Simulation summary

* amorphous SiO2 with 4.1 OH per nm², reaction O-[C3H9Si]* + SiH(NMe2)3 → O-SiH(NMe2)2* + [C3H9Si]NMe2 (SiH(NMe2)3 = tris(dimethylamino)silane) at a full inhibitor layer of (dimethylamino)trimethylsilane (bound by SiMe3(NMe2) + H* → SiC3H9* + C2H7N; 2.8 per nm²), 1.45 nm² cell, gas at 10 Pa: transition-state theory on HSE06-D3(BJ)//r2SCAN+rVV10 (remark: not checked against measurements; one patch of a glass that a learned potential made; the slab has a lower form; with estimated vibrations) log10 of the net rate per site in s⁻¹, ignoring competing reactions (150 °C) -31.9, log10 of the net rate per site in s⁻¹, ignoring competing reactions (250 °C) -26.5, log10 of the net rate per site in s⁻¹, ignoring competing reactions (350 °C) -22.8
* NH2/NH-terminated amorphous Si3N4 (4.3 NH2/nm², 4.3 NH/nm²), reaction Mo(CO)6 → MoC6O6(NH2)* (in which the surface's Si-N bond parts, with what it took from the surface in brackets) at a full inhibitor layer of acetylacetone (enol) (bound by Hacac + NH2* → C5H7O2* + NH3; 3.4 per nm²), in-plane cell area 1.16 nm², pressure of the gas 10 Pa: transition-state theory on optB88-vdW//r2SCAN+rVV10 (remark: not checked against measurements; from a constrained structure, not a true saddle; its edge-sharing tetrahedra may be unusually reactive; one patch of a glass that a learned potential made; the final products' energy is unknown; the slab has a lower form; with estimated vibrations) log10 of the net rate per site in s⁻¹, ignoring competing reactions (150 °C) -46.7, log10 of the net rate per site in s⁻¹, ignoring competing reactions (250 °C) -37.8, log10 of the net rate per site in s⁻¹, ignoring competing reactions (350 °C) -31.8
* bare Ru(0001), reaction HfCp(NMe2)3 → Hf(C5H5)(NMe2)2* + NMe2* (HfCp(NMe2)3 = (cyclopentadienyl)tris(dimethylamido)hafnium) at a full inhibitor layer of butylphosphonic acid (bound by BuPO3H2 → PC4H10O3* + ½ H2; 5.7 per nm²), less one molecule per cell,, 1.57 nm² cell, gas at 10 Pa: transition-state theory on rev-vdW-DF2//r2SCAN+rVV10 (remark: not checked against measurements; a surface atom is drawn up, over an unknown barrier; from a constrained structure, not a true saddle; its electronic state is in doubt; the final products' energy is unknown; the reference layer relaxed to a lower form; with estimated vibrations) log10 of the net rate per site in s⁻¹, ignoring competing reactions (150 °C) -94.7, log10 of the net rate per site in s⁻¹, ignoring competing reactions (250 °C) -77.9, log10 of the net rate per site in s⁻¹, ignoring competing reactions (350 °C) -66.5
* a-Al2O3 (7.2 OH/nm²), reaction [C2H5O]* + MoOCl4 → Cl* + [C2H5O]MoOCl3 at a full inhibitor layer of ethanol (bound by EtOH + OH* → C2H5O* + H2O; 5.4 per nm²), less one molecule per cell,, in-plane cell area 1.11 nm², pressure of the gas 10 Pa: transition-state theory on r2SCAN+rVV10 (remark: not checked against measurements; an unconfirmed saddle; in the adsorbed product the ligand only bridges to the surface; one patch of a glass that a learned potential made; the slab has a lower form; with estimated vibrations) log10 of the net rate per site in s⁻¹, ignoring competing reactions (250 °C) 1.8, log10 of the net rate per site in s⁻¹, ignoring competing reactions (400 °C) 1.9, log10 of the net rate per site in s⁻¹, ignoring competing reactions (550 °C) 1.5
* bare TiN(100), reaction Mo(NtBu)2(NMe2)2 → Mo(NtBu)2(NMe2)* + NMe2* (Mo(NtBu)2(NMe2)2 = bis(tert-butylimido)bis(dimethylamido)molybdenum), 1.78 nm² cell, gas at 10 Pa: transition-state theory on optB88-vdW//r2SCAN+rVV10 (remark: r2SCAN+rVV10 missed its lab check on sticking probabilities; the product can fall back, so it assumes a further step that takes 1 s) log10 of the net rate per site in s⁻¹, ignoring competing reactions (150 °C) -1.6, log10 of the net rate per site in s⁻¹, ignoring competing reactions (250 °C) 0.5, log10 of the net rate per site in s⁻¹, ignoring competing reactions (350 °C) 0.8, log10 of the net rate per site in s⁻¹, ignoring competing reactions (450 °C) 1.0
* clean W(110) surface, reaction Ru(tmm)(CO)3 → C7H5O3Ru* + H* (by C-H scission; Ru(tmm)(CO)3 = tricarbonyl(trimethylenemethane)ruthenium), in-plane cell area 1.13 nm², pressure of the gas 10 Pa: transition-state theory on r2SCAN+rVV10 (remark: this method missed its lab check on sticking probabilities; the adsorbed molecule has a nearly broken bond) log10 of the net rate per site in s⁻¹, ignoring competing reactions (150 °C) 4.2, log10 of the net rate per site in s⁻¹, ignoring competing reactions (250 °C) 4.2, log10 of the net rate per site in s⁻¹, ignoring competing reactions (350 °C) 4.1, log10 of the net rate per site in s⁻¹, ignoring competing reactions (450 °C) 4.1
* a-HfO2 (6.7 OH/nm²), reaction SiMe(NMe2)3 → SiMe(NMe2)2* + NMe2* (SiMe(NMe2)3 = tris(dimethylamino)(methyl)silane), in-plane cell area 1.19 nm², pressure of the gas 10 Pa: transition-state theory on optB88-vdW//r2SCAN+rVV10 (remark: r2SCAN+rVV10 missed its lab check on sticking probabilities; one patch of a glass that a learned potential made; other bonds change too; the product can fall back, so it assumes a further step that takes 1 s; with estimated vibrations) log10 of the net rate per site in s⁻¹, ignoring competing reactions (150 °C) -8.5, log10 of the net rate per site in s⁻¹, ignoring competing reactions (250 °C) -8.7, log10 of the net rate per site in s⁻¹, ignoring competing reactions (350 °C) -10.0, log10 of the net rate per site in s⁻¹, ignoring competing reactions (450 °C) -11.0